Simulation summary

Within rev-vdW-DF2, the reaction MoONCl2* → MoONCl* + Cl* on Mo/N-terminated β-Mo2N(001) is found to have a Mo-Cl bond length in the transition state (breaking bond) of 3.25 Å, a magnitude of the imaginary vibrational wavenumber at the saddle point, slab kept rigid of 75 cm⁻¹, a transition-state net Bader charge of the adsorbate of -1.74 e and an E_ZPE(TS) − E_ZPE(IS) of -0.01 eV.
Within rev-vdW-DF2, MoOCl4* dissociation to MoOCl3* + Cl* on CH3/Mo(110) with 7.1 CH3 species/nm² (simulation cell of 1.12 nm² in the surface plane) (remark: the barrier may be too high, as the path starts above the reactants' lowest state; the layer rearranges into a higher form than its reference, and a lower one may exist) is found to have a Mo-Cl bond length in the transition state (breaking bond) of 2.87 Å, a magnitude of the imaginary vibrational wavenumber at the saddle point, slab kept rigid of 73 cm⁻¹, a transition-state net Bader charge of the adsorbate of -2.23 e and an E_ZPE(TS) − E_ZPE(IS) of -0.01 eV.
the surface reaction MoOCl4_ads + H_ads → MoOCl3_ads + HCl_ads on Si-terminated Mo5Si3(110) was studied in rev-vdW-DF2, where its Mo-Cl bond length in the transition state (breaking bond) equals 3.96 Å, its Cl–H distance in the transition state, forming bond equals 1.43 Å, its magnitude of the imaginary vibrational wavenumber at the saddle point, slab kept rigid equals 382 cm⁻¹, its transition-state net Bader charge of the adsorbate equals -1.88 e and its E_ZPE(TS) − E_ZPE(IS) equals -0.09 eV.